DFT (PBEsol) gives a neutral Ti vacancy (V_Ti) in TiNbSn4 (space group I4/mcm) (24-atom host supercell) a D(E) averaged from about 0.4 eV below to about 0.4 eV above EF of 0.604 states/eV per atom.

r2SCAN+rVV10 predicts that a neutral Ga antisite on the Ni site (Ga_Ni) in TiNi2Ga (space group P4/mmm) (32-atom host supercell) has a D(E) averaged from about 0.4 eV below to about 0.4 eV above EF of 0.643 states/eV per atom.

hybrid DFT (HSE06) predicts that Bi2S2Te (space group Fmmm) has a D(E) averaged from about 0.4 eV below to about 0.4 eV above EF of 0.407 states/eV per atom.

optB88-vdW gives TiPdGe (space group P31m) a D(E) averaged from about 0.4 eV below to about 0.4 eV above EF of 0.664 states/eV per atom.